First-principles data

[DFT-HSE06] monoclinic InB₃P₃As (Cm): calculated smallest direct gap = 0.891 eV
[DFT-r2SCAN] rhombohedral magnesium scandium nitride (Mg₂ScN) (R-3m): formation energy = -0.4 eV/atom
[DFT-r2SCAN] tetragonal intermetallic Ti₃Ru₅Al₂ (P4/mmm): density = 8.334 g/cm³, mean distance to the nearest neighbour = 2.618 Å, lattice constant a = 3.044 Å, lattice constant c = 15.11 Å, mean distance from the Ru site to its first shell of neighbours = 2.724 Å
[DFT-r2SCAN] Ga2ScAl3N4P2 (Cm), +2% biaxial strain in the (001) plane: calculated smallest direct gap = 0.347 eV
[r2SCAN+D3(BJ)] Mg2Al2Se5 (P-3m1): volume = 23 Å³/atom
[rVV10] monoclinic LiH₄PCO₃ (P2₁/c), +1.2% strain applied along the [010] axis (remark: doubtful: the cell may not be fully relaxed): hole mass (harmonic mean over directions) = 3.837 m_e, energy relative to the unstrained cell = 0.271 meV/atom, uniaxial stress, positive in tension = 0.202 GPa
[BEEF-vdW] orthorhombic lanthanum platinum gallium silicide (LaPtGaSi) (Cmcm): density of states within about 0.2 eV of the Fermi level = 0.477 states/eV per atom
[DFT-HSE06] monoclinic Sn₃Zn₄SiP₈ (C2), under biaxial strain of -1.2% in the (001) plane: volume = 21 Å³/atom
[DFT-HSE06] monoclinic magnesium silver aluminum selenide (MgAgAlSe₃) (Cm), -2% strain applied along the [010] axis: volume = 25 Å³/atom
[PBEsol+D3(BJ)] rhombohedral C₆H₁₂N₃OP (R3m): electron effective mass = 1.07 m_e
[DFT-PBEsol] vanadium chloride (VCl₃), nanosheet, lattice parameters set to TiCl₃ values: largest spin moment on one atom = 1.774 μB
[HISS] Rh2Pd2SbAs (P4mm): calculated band gap = 0.0 eV
[MACE-MPA-0 (machine-learned potential)] rhombohedral strontium lanthanum lead oxide (SrLa₂PbO₆) (R-3): lowest optical phonon at the zone centre (negative if imaginary) = 104.3 cm⁻¹
[rev-vdW-DF2] Pt4CuAl5 (P4/mmm): density of states within about 0.2 eV of the Fermi level = 0.291 states/eV per atom
[DFT-HSE06] Ti6CuTe2 (P-62m), on the lattice of Zr6CuTe2: calculated band gap = 0.0 eV
[LDA+SOC] cubic intermetallic CoPt₃ (Pm-3m), under uniaxial strain of +1% in the [001] direction, other dimensions fixed: density of states within about 0.2 eV of the Fermi level = 1.438 states/eV per atom, largest spin moment on one atom = 1.743 μB, largest orbital moment on one atom, in size = 0.057 μB [expt.: unstrained CoPt3 (Cu3Au type, Pm-3m): ordered moment 1.64 μB (for Co, atomically ordered)]
[GFN1-xTB (tight binding)] 1T-NbS₂, at 1.5 GPa: volume = 15 Å³/atom
[DFT-PBEsol] orthorhombic intermetallic Sr₂Ni₃Ag₄ (Fmmm): density = 8.068 g/cm³, mean distance to the nearest neighbour = 2.734 Å, lattice constant a = 5.207 Å, lattice constant b = 9.165 Å, lattice constant c = 13.50 Å, mean distance from the Ni site to its 8 nearest neighbours = 2.647 Å
[DFT-HSE06] stannite CdCu₂SiTe₄ (I-42m), under biaxial strain of -4.5% in the (100) plane: volume = 27 Å³/atom
[SevenNet-0 (machine-learned potential)] orthorhombic intermetallic V₆Cu₃Ag (Amm2), under biaxial strain of +1% in the (100) plane (remark: doubtful: it relaxed to a cell whose proportions differ from the given one's by over 8%): volume = 14 Å³/atom
[vdW-DF2] AgCuSe6 (C2/m), +2% biaxial strain in the (100) plane, other dimensions held: density of states within about 0.2 eV of the Fermi level = 0.354 states/eV per atom
[PET-OMat-S (machine-learned potential)] orthorhombic lutetium copper silicide (LuCu₂Si) (Cmcm), under biaxial strain of -1% in the (100) plane: volume = 15 Å³/atom
[r2SCAN+rVV10] trigonal CrMgRbCsH₆ (P3m1), ISPIN = 1: calculated band gap = 0.0 eV
[DFT-r2SCAN] tetragonal cadmium zinc oxide (CdZn₂O₃) (I-4m2): density = 6.079 g/cm³, mean distance to the nearest neighbour = 2.019 Å, lattice constant a = 3.326 Å, lattice constant c = 14.38 Å, mean distance from the Cd site to its 4 nearest neighbours = 2.195 Å
[PET-OMat-S (machine-learned potential)] tetragonal intermetallic Nb₃Mo₂Cu (P4/mmm): shear modulus (Hill average) = 57.77 GPa, Young's modulus (Hill average) = 157.3 GPa, elastic constant C11 = 297.3 GPa, elastic constant C12 = 147.9 GPa, elastic constant C13 = 134.6 GPa, elastic constant C33 = 274.6 GPa
[DFT-HSE06] monoclinic Cd₂Pb₄TeSSe₄ (C2), under biaxial strain of +1.6% in the (100) plane: calculated band gap = 0.9 eV
[PBE+U] monoclinic calcium cobalt oxide (Ca₂Co₂O₅) (Cc): formation energy = -2.2 eV/atom
[DFT-PBEsol] cubic intermetallic Cu₄Al (P2₁3), under biaxial strain of +2% in the (001) plane (remark: doubtful): density of states within about 0.4 eV of the Fermi level = 0.296 states/eV per atom, energy relative to the unstrained cell = 4.563 meV/atom
[DFT-HSE06] cubic HfAg₂SeO₆ (Fm-3m), lattice parameters set to Ag₂HfTeO₆ values: calculated band gap = 2.4 eV
[DD-r2SCANH] monoclinic TlAsH₄ (C2): calculated band gap = 1.2 eV
[HSEsol] Cs2MoI3Br3 (P-3m1), +2% biaxial strain in the (0001) plane, other dimensions held: magnetic moment = 0.2 μB/atom
[DFT-PBEsol] tetragonal ruthenium nickel palladium silicide (Ru₂NiPdSi₂) (P4/mmm): lowest optical phonon at the zone centre (negative if imaginary) = 96.52 cm⁻¹